DFT results

Within HSE06 hybrid DFT, ordered ZrCuSiAs₀.₅P₀.₅ in P4mm is found to have a calculated E_gap of 0.0 eV.
GaLaNiPt in R3m was studied in r²SCAN+rVV10, where its cell volume per atom equals 19 Å3/atom.
BaCaSe2 in P63/mmc was studied in HSE06 hybrid DFT, where its calculated E_gap equals 2.6 eV.
Within SevenNet-l3i5 (machine-learned potential), Cd₂PbS₂Te in I-4m2 (remark: without LO-TO splitting) is found to have a maximum zone-center phonon frequency (no LO-TO splitting) of 234 cm⁻¹.